Calculations on LaCu<sub>2</sub>Sn<sub>2</sub> (space group P4/nmm, #129) (r2SCAN structure) with LAK + Boltzmann transport with a constant relaxation time (remark: the same calculation in r2SCAN missed its lab check on Hall coefficients for a constant mean free path) yield a weak-field ordinary Hall coefficient at 295 K with the magnetic field along the a axis of 3.74 ×10⁻¹⁰ m³/C, a normal Hall coefficient at 295 K in a weak magnetic field parallel to c (negative for n-type conduction) of 1.78 ×10⁻¹⁰ m³/C and a direction-averaged ordinary low-field Hall coefficient R<sub>H</sub> at 295 K (negative for electrons) of 3.09 ×10⁻¹⁰ m³/C. With r²SCAN + Boltzmann transport with a constant mean free path, we obtain for LaAuAl (space group Pnma, #62) (r2SCAN structure, axes b < c < a) (remark: this method missed its lab check; the bands' parts of the mean Hall coefficient nearly cancel, so unequal scattering could change even its sign) a weak-field ordinary Hall coefficient at 295 K with the magnetic field along the a axis of 0.945 ×10⁻¹⁰ m³/C, an ordinary Hall coefficient for B ∥ b and ω<sub>cτ</sub> ≪ 1 at 295 K (R<sub>H</sub> < 0 for electrons) of -0.917 ×10⁻¹⁰ m³/C, a normal Hall coefficient at 295 K in a weak magnetic field parallel to c (negative for n-type conduction) of 2.67 ×10⁻¹⁰ m³/C and a direction-averaged ordinary low-field Hall coefficient R<sub>H</sub> at 295 K (negative for electrons) of 0.899 ×10⁻¹⁰ m³/C. Calculations on NaGe<sub>6</sub>As<sub>6</sub> (space group C2/m, #12) (r2SCAN structure, axes b < c < a) with HSE06 + Boltzmann transport with a constant mean free path (remark: the same calculation in r2SCAN missed its lab check; a component's sign depends on the scattering that is assumed; so anisotropic that a polycrystal's value can lie far from the mean) yield a direction-averaged ordinary low-field Hall coefficient R<sub>H</sub> at 295 K (negative for electrons) of -10.7 ×10⁻¹⁰ m³/C. Calculations on PdTeI (space group P42/mmc) (r2SCAN structure) with LAK + Boltzmann transport with a constant relaxation time (remark: the same calculation in r2SCAN missed its lab check on Hall coefficients for a constant mean free path; without dispersion, so weakly bound layers or chains may lie too far apart; so anisotropic that a polycrystal's value can lie far from the mean; numerically unsure, as it hardly conducts in one direction) yield a weak-field ordinary Hall coefficient at 295 K with the magnetic field along the a axis of -1.04 ×10⁻¹⁰ m³/C, a normal Hall coefficient at 295 K in a weak magnetic field parallel to c (negative for n-type conduction) of -151 ×10⁻¹⁰ m³/C and a direction-averaged ordinary low-field Hall coefficient R<sub>H</sub> at 295 K (negative for electrons) of -50.9 ×10⁻¹⁰ m³/C. Calculations on LaAlSi<sub>2</sub> (space group P-3m1, #164) (r2SCAN structure) with r²SCAN + Boltzmann transport with a constant mean free path (remark: this method missed its lab check; so anisotropic that a polycrystal's value can lie far from the mean) yield a weak-field ordinary Hall coefficient at 295 K with the magnetic field along the a axis of -10.5 ×10⁻¹⁰ m³/C, a normal Hall coefficient at 295 K in a weak magnetic field parallel to c (negative for n-type conduction) of -11.5 ×10⁻¹⁰ m³/C and a direction-averaged ordinary low-field Hall coefficient R<sub>H</sub> at 295 K (negative for electrons) of -10.9 ×10⁻¹⁰ m³/C. Calculations on SrAu<sub>2</sub> (space group Imma, #74) (r2SCAN structure, axes a < b < c) with r²SCAN + Boltzmann transport with a constant relaxation time (remark: this method missed its lab check on Hall coefficients for a constant mean free path) yield a weak-field ordinary Hall coefficient at 295 K with the magnetic field along the a axis of -3.45 ×10⁻¹⁰ m³/C, an ordinary Hall coefficient for B ∥ b and ω<sub>cτ</sub> ≪ 1 at 295 K (R<sub>H</sub> < 0 for electrons) of -0.326 ×10⁻¹⁰ m³/C, a normal Hall coefficient at 295 K in a weak magnetic field parallel to c (negative for n-type conduction) of -2.67 ×10⁻¹⁰ m³/C and a direction-averaged ordinary low-field Hall coefficient R<sub>H</sub> at 295 K (negative for electrons) of -2.15 ×10⁻¹⁰ m³/C. With r²SCAN+SOC + Boltzmann transport with a constant relaxation time, we obtain for D022-TiGa<sub>3</sub> (space group I4/mmm, #139) (r2SCAN structure) (remark: the same calculation in r2SCAN missed its lab check on Hall coefficients for a constant mean free path; a component's sign depends on the scattering that is assumed) a weak-field ordinary Hall coefficient at 295 K with the magnetic field along the a axis of -0.598 ×10⁻¹⁰ m³/C, a normal Hall coefficient at 295 K in a weak magnetic field parallel to c (negative for n-type conduction) of 1.06 ×10⁻¹⁰ m³/C and a direction-averaged ordinary low-field Hall coefficient R<sub>H</sub> at 295 K (negative for electrons) of -0.046 ×10⁻¹⁰ m³/C. Calculations on FeSi-type RhSn (r2SCAN structure) with r²SCAN+SOC + Boltzmann transport with a constant mean free path (remark: the same calculation in r2SCAN missed its lab check; the mean Hall coefficient's sign depends on the scattering that is assumed) yield a low-field Hall coefficient R<sub>0</sub> at T = 295 K of 24.2 ×10⁻¹⁰ m³/C. Calculations on La<sub>3</sub>TlC (space group Pm-3m, #221) (r2SCAN structure) with r²SCAN+SOC + Boltzmann transport with a constant mean free path (remark: the same calculation in r2SCAN missed its lab check) yield a low-field Hall coefficient R<sub>0</sub> at T = 295 K of 5.67 ×10⁻¹⁰ m³/C. With HSE06 + Boltzmann transport with a constant mean free path, we obtain for MnP-type PtGe (space group Pnma) (r2SCAN structure, axes b < a < c) (remark: the same calculation in r2SCAN missed its lab check; the mean Hall coefficient's sign depends on the scattering that is assumed) a weak-field ordinary Hall coefficient at 295 K with the magnetic field along the a axis of 0.200 ×10⁻¹⁰ m³/C, an ordinary Hall coefficient for B ∥ b and ω<sub>cτ</sub> ≪ 1 at 295 K (R<sub>H</sub> < 0 for electrons) of -3.44 ×10⁻¹⁰ m³/C, a normal Hall coefficient at 295 K in a weak magnetic field parallel to c (negative for n-type conduction) of 0.139 ×10⁻¹⁰ m³/C and a direction-averaged ordinary low-field Hall coefficient R<sub>H</sub> at 295 K (negative for electrons) of -1.03 ×10⁻¹⁰ m³/C. Calculations on Y<sub>4</sub>C<sub>5</sub> (space group Pbam, #55) (r2SCAN structure, axes c < a < b) with HSE06 + Boltzmann transport with a constant mean free path (remark: the same calculation in r2SCAN missed its lab check) yield a weak-field ordinary Hall coefficient at 295 K with the magnetic field along the a axis of -2.33 ×10⁻¹⁰ m³/C, an ordinary Hall coefficient for B ∥ b and ω<sub>cτ</sub> ≪ 1 at 295 K (R<sub>H</sub> < 0 for electrons) of -4.46 ×10⁻¹⁰ m³/C, a normal Hall coefficient at 295 K in a weak magnetic field parallel to c (negative for n-type conduction) of 11.9 ×10⁻¹⁰ m³/C and a direction-averaged ordinary low-field Hall coefficient R<sub>H</sub> at 295 K (negative for electrons) of 1.70 ×10⁻¹⁰ m³/C. With r²SCAN+SOC + Boltzmann transport with a constant relaxation time, we obtain for testibiopalladite (PdSbTe) (r2SCAN structure) (remark: the same calculation in r2SCAN missed its lab check on Hall coefficients for a constant mean free path; the mean Hall coefficient's sign depends on the scattering that is assumed) a low-field Hall coefficient R<sub>0</sub> at T = 295 K of -2.46 ×10⁻¹⁰ m³/C. Calculations on Zr3O (space group P6322) (r2SCAN structure) with HSE06 + Boltzmann transport with a constant mean free path (remark: the same calculation in r2SCAN missed its lab check; a component's sign depends on the scattering that is assumed; so anisotropic that a polycrystal's value can lie far from the mean) yield a weak-field ordinary Hall coefficient at 295 K with the magnetic field along the a axis of -2.98 ×10⁻¹⁰ m³/C, a normal Hall coefficient at 295 K in a weak magnetic field parallel to c (negative for n-type conduction) of 9.49 ×10⁻¹⁰ m³/C and a direction-averaged ordinary low-field Hall coefficient R<sub>H</sub> at 295 K (negative for electrons) of 1.18 ×10⁻¹⁰ m³/C. With PBEsol + Boltzmann transport with a constant mean free path, we obtain for SrAu2Ge2 (space group I4/mmm) (r2SCAN structure) (remark: the same calculation in r2SCAN missed its lab check) a weak-field ordinary Hall coefficient at 295 K with the magnetic field along the a axis of 1.57 ×10⁻¹⁰ m³/C, a normal Hall coefficient at 295 K in a weak magnetic field parallel to c (negative for n-type conduction) of -2.52 ×10⁻¹⁰ m³/C and a direction-averaged ordinary low-field Hall coefficient R<sub>H</sub> at 295 K (negative for electrons) of 0.208 ×10⁻¹⁰ m³/C. With r²SCAN + Boltzmann transport with a constant relaxation time, we obtain for YNi<sub>3</sub>Ga<sub>2</sub> (space group P6/mmm, #191) (r2SCAN structure) (remark: this method missed its lab check on Hall coefficients for a constant mean free path; the mean Hall coefficient's sign depends on the scattering that is assumed; so anisotropic that a polycrystal's value can lie far from the mean) a weak-field ordinary Hall coefficient at 295 K with the magnetic field along the a axis of -0.072 ×10⁻¹⁰ m³/C, a normal Hall coefficient at 295 K in a weak magnetic field parallel to c (negative for n-type conduction) of 0.453 ×10⁻¹⁰ m³/C and a direction-averaged ordinary low-field Hall coefficient R<sub>H</sub> at 295 K (negative for electrons) of 0.103 ×10⁻¹⁰ m³/C. Calculations on BaOs<sub>4</sub>Sb<sub>12</sub> (space group Im-3, #204) (r2SCAN structure) with HSE06 + Boltzmann transport with a constant mean free path (remark: the same calculation in r2SCAN missed its lab check) yield a low-field Hall coefficient R<sub>0</sub> at T = 295 K of 7.24 ×10⁻¹⁰ m³/C. With HSE06 + Boltzmann transport with a constant mean free path, we obtain for Y<sub>5</sub>S<sub>7</sub> (space group C2/m, #12) (r2SCAN structure, axes b < c < a) (remark: the same calculation in r2SCAN missed its lab check; a component's sign depends on the scattering that is assumed; so anisotropic that a polycrystal's value can lie far from the mean) a direction-averaged ordinary low-field Hall coefficient R<sub>H</sub> at 295 K (negative for electrons) of -5.00 ×10⁻¹⁰ m³/C. Calculations on Li2IrIn (space group F-43m) (r2SCAN structure) with PBEsol + Boltzmann transport with a constant relaxation time (remark: the same calculation in r2SCAN missed its lab check on Hall coefficients for a constant mean free path; the mean Hall coefficient's sign depends on the scattering that is assumed) yield a low-field Hall coefficient R<sub>0</sub> at T = 295 K of 0.446 ×10⁻¹⁰ m³/C. With PBEsol + Boltzmann transport with a constant mean free path, we obtain for LuCuAs<sub>2</sub> (space group P4/nmm, #129) (r2SCAN structure) (remark: the same calculation in r2SCAN missed its lab check; the mean Hall coefficient's sign depends on the scattering that is assumed; so anisotropic that a polycrystal's value can lie far from the mean) a weak-field ordinary Hall coefficient at 295 K with the magnetic field along the a axis of 1.63 ×10⁻¹⁰ m³/C, a normal Hall coefficient at 295 K in a weak magnetic field parallel to c (negative for n-type conduction) of 2.23 ×10⁻¹⁰ m³/C and a direction-averaged ordinary low-field Hall coefficient R<sub>H</sub> at 295 K (negative for electrons) of 1.83 ×10⁻¹⁰ m³/C. With LAK + Boltzmann transport with a constant mean free path, we obtain for Heusler ScPd<sub>2</sub>Sn (r2SCAN structure) (remark: the same calculation in r2SCAN missed its lab check) a low-field Hall coefficient R<sub>0</sub> at T = 295 K of 3.78 ×10⁻¹⁰ m³/C. Calculations on SrCu<sub>2</sub>Ga (space group R-3m, #166) (r2SCAN structure) with HSE06 + Boltzmann transport with a constant mean free path (remark: the same calculation in r2SCAN missed its lab check; the mean Hall coefficient's sign depends on the scattering that is assumed; so anisotropic that a polycrystal's value can lie far from the mean) yield a weak-field ordinary Hall coefficient at 295 K with the magnetic field along the a axis of -0.809 ×10⁻¹⁰ m³/C, a normal Hall coefficient at 295 K in a weak magnetic field parallel to c (negative for n-type conduction) of 2.09 ×10⁻¹⁰ m³/C and a direction-averaged ordinary low-field Hall coefficient R<sub>H</sub> at 295 K (negative for electrons) of 0.156 ×10⁻¹⁰ m³/C. With r²SCAN+SOC + Boltzmann transport with a constant mean free path, we obtain for ullmannite-type PdSbS (space group P2<sub>1</sub>3, #198) (r2SCAN structure) (remark: the same calculation in r2SCAN missed its lab check; the mean Hall coefficient's sign depends on the scattering that is assumed) a low-field Hall coefficient R<sub>0</sub> at T = 295 K of 7.62 ×10⁻¹⁰ m³/C. With LAK + Boltzmann transport with a constant relaxation time, we obtain for MnP-type PdSi (space group Pnma, #62) (r2SCAN structure, axes b < a < c) (remark: the same calculation in r2SCAN missed its lab check on Hall coefficients for a constant mean free path) a weak-field ordinary Hall coefficient at 295 K with the magnetic field along the a axis of 0.480 ×10⁻¹⁰ m³/C, an ordinary Hall coefficient for B ∥ b and ω<sub>cτ</sub> ≪ 1 at 295 K (R<sub>H</sub> < 0 for electrons) of -3.01 ×10⁻¹⁰ m³/C, a normal Hall coefficient at 295 K in a weak magnetic field parallel to c (negative for n-type conduction) of 0.489 ×10⁻¹⁰ m³/C and a direction-averaged ordinary low-field Hall coefficient R<sub>H</sub> at 295 K (negative for electrons) of -0.680 ×10⁻¹⁰ m³/C. With PBEsol + Boltzmann transport with a constant mean free path, we obtain for YRhSn (space group P-62m, #189) (r2SCAN structure) (remark: the same calculation in r2SCAN missed its lab check; a component's sign depends on the scattering that is assumed; so anisotropic that a polycrystal's value can lie far from the mean) a weak-field ordinary Hall coefficient at 295 K with the magnetic field along the a axis of -0.208 ×10⁻¹⁰ m³/C, a normal Hall coefficient at 295 K in a weak magnetic field parallel to c (negative for n-type conduction) of 12.8 ×10⁻¹⁰ m³/C and a direction-averaged ordinary low-field Hall coefficient R<sub>H</sub> at 295 K (negative for electrons) of 4.12 ×10⁻¹⁰ m³/C. Calculations on YNi<sub>2</sub>Si<sub>2</sub> (space group I4/mmm, #139) (r2SCAN structure) with r²SCAN+SOC + Boltzmann transport with a constant relaxation time (remark: the same calculation in r2SCAN missed its lab check on Hall coefficients for a constant mean free path; the mean Hall coefficient's sign depends on the scattering that is assumed) yield a weak-field ordinary Hall coefficient at 295 K with the magnetic field along the a axis of 1.45 ×10⁻¹⁰ m³/C, a normal Hall coefficient at 295 K in a weak magnetic field parallel to c (negative for n-type conduction) of -1.52 ×10⁻¹⁰ m³/C and a direction-averaged ordinary low-field Hall coefficient R<sub>H</sub> at 295 K (negative for electrons) of 0.463 ×10⁻¹⁰ m³/C. With PBEsol + Boltzmann transport with a constant mean free path, we obtain for ZrNiH<sub>3</sub> (space group Cmcm, #63) (r2SCAN structure, axes a < c < b) (remark: the same calculation in r2SCAN missed its lab check; a component's sign depends on the scattering that is assumed) a weak-field ordinary Hall coefficient at 295 K with the magnetic field along the a axis of -0.526 ×10⁻¹⁰ m³/C, an ordinary Hall coefficient for B ∥ b and ω<sub>cτ</sub> ≪ 1 at 295 K (R<sub>H</sub> < 0 for electrons) of 1.45 ×10⁻¹⁰ m³/C, a normal Hall coefficient at 295 K in a weak magnetic field parallel to c (negative for n-type conduction) of 2.13 ×10⁻¹⁰ m³/C and a direction-averaged ordinary low-field Hall coefficient R<sub>H</sub> at 295 K (negative for electrons) of 1.02 ×10⁻¹⁰ m³/C. Calculations on LiPdIn2 (space group Fm-3m) with r²SCAN + Boltzmann transport with electron-phonon scattering (remark: this method missed its lab check on Hall coefficients for a constant mean free path) yield a low-field Hall coefficient R<sub>0</sub> at T = 295 K of 1.23 ×10⁻¹⁰ m³/C and a Hall mobility limited by electron-phonon scattering at T = 295 K of 13 cm² V⁻¹ s⁻¹. With r²SCAN + Boltzmann transport with a constant mean free path, we obtain for Zr4Al3 (space group P6/mmm) (r2SCAN structure) (remark: this method missed its lab check; may not be converged) a weak-field ordinary Hall coefficient at 295 K with the magnetic field along the a axis of 1.22 ×10⁻¹⁰ m³/C, a normal Hall coefficient at 295 K in a weak magnetic field parallel to c (negative for n-type conduction) of 6.59 ×10⁻¹⁰ m³/C and a direction-averaged ordinary low-field Hall coefficient R<sub>H</sub> at 295 K (negative for electrons) of 3.01 ×10⁻¹⁰ m³/C. Calculations on Ni<sub>3</sub>Sn<sub>4</sub> (space group C2/m, #12) (r2SCAN structure, axes b < c < a) with HSE06 + Boltzmann transport with a constant relaxation time (remark: the same calculation in r2SCAN missed its lab check on Hall coefficients for a constant mean free path; so anisotropic that a polycrystal's value can lie far from the mean) yield a direction-averaged ordinary low-field Hall coefficient R<sub>H</sub> at 295 K (negative for electrons) of 2.70 ×10⁻¹⁰ m³/C. Calculations on 3R-Ta<sub>2</sub>CS<sub>2</sub> (r2SCAN structure) with PBEsol + Boltzmann transport with a constant mean free path (remark: the same calculation in r2SCAN missed its lab check; without dispersion, so weakly bound layers or chains may lie too far apart; so anisotropic that a polycrystal's value can lie far from the mean) yield a weak-field ordinary Hall coefficient at 295 K with the magnetic field along the a axis of 3.36 ×10⁻¹⁰ m³/C, a normal Hall coefficient at 295 K in a weak magnetic field parallel to c (negative for n-type conduction) of -6.96 ×10⁻¹⁰ m³/C and a direction-averaged ordinary low-field Hall coefficient R<sub>H</sub> at 295 K (negative for electrons) of -0.077 ×10⁻¹⁰ m³/C. Calculations on LaIrGe (space group I41md) (r2SCAN structure) with r²SCAN + Boltzmann transport with a constant relaxation time (remark: this method missed its lab check on Hall coefficients for a constant mean free path) yield a weak-field ordinary Hall coefficient at 295 K with the magnetic field along the a axis of 5.77 ×10⁻¹⁰ m³/C, a normal Hall coefficient at 295 K in a weak magnetic field parallel to c (negative for n-type conduction) of -2.29 ×10⁻¹⁰ m³/C and a direction-averaged ordinary low-field Hall coefficient R<sub>H</sub> at 295 K (negative for electrons) of 3.08 ×10⁻¹⁰ m³/C. Calculations on D0c Pt<sub>3</sub>Al (r2SCAN structure) with PBEsol + Boltzmann transport with a constant relaxation time (remark: the same calculation in r2SCAN missed its lab check on Hall coefficients for a constant mean free path; the lattice has imaginary phonons at 295 K in one or more functionals; the mean Hall coefficient's sign depends on the scattering that is assumed) yield a weak-field ordinary Hall coefficient at 295 K with the magnetic field along the a axis of 0.270 ×10⁻¹⁰ m³/C, a normal Hall coefficient at 295 K in a weak magnetic field parallel to c (negative for n-type conduction) of 2.25 ×10⁻¹⁰ m³/C and a direction-averaged ordinary low-field Hall coefficient R<sub>H</sub> at 295 K (negative for electrons) of 0.932 ×10⁻¹⁰ m³/C.